| Crystal | Symmetry | System | Method | Remark | Result |
|---|---|---|---|---|---|
| NbReSi | P-62m | (10-10) face, 11.9 Å film | RPBE | doubtful: it includes the strain energy of another functional's geometry | surface energy 2.5 J/m2 |
| CrTiHfN3 | Imm2 | - | MACE-MPA-0 (machine-learned potential) | - | energy of formation -1.3 eV/atom |
| ordered Rb0.5Na0.5Cl0.5I0.5 | P4mm | - | PBE | - | lattice constant a 4.564 Å; lattice constant c 7.561 Å; density 2.854 g/cm³; mean distance to the nearest neighbour 2.983 Å; shortest distance between two atoms 2.687 Å |
| LuS | - | film with its surfaces parallel to the (001) planes, about 11 Å thick | PBE | - | work function 2.3 eV |